formula & system & functional & density of electronic states g(E) within roughly 0.2 eV on either side of the Fermi level [states/eV per atom] \\
\hline
Ruddlesden-Popper Sr$_2$MoO$_4$ & uniaxial strain ∥ [100]: +2.4% & DFT-LDA & 0.414 \\